First-principles data

* akimotoite (magnesium metasilicate), at 600 K: DFT (r2SCAN) cubic force at classical thermal amplitudes (% of harmonic) 14, Γ_4ph as a percentage of Γ_total for heat-carrying phonons 6, coherence contribution to lattice thermal conductivity in percent 8
* Br10PdY6 (space group P-1, No. 2), hole-type charge carriers: HSE06 + SOC thermopower at 300 K for a doping level of 1e+18 cm⁻³ 550 μV/K, thermopower at 300 K for a doping level of 1e+19 cm⁻³ 354 μV/K, thermopower at 300 K for a doping level of 1e+20 cm⁻³ 174 μV/K, thermopower at 300 K for a doping level of 1e+21 cm⁻³ 38 μV/K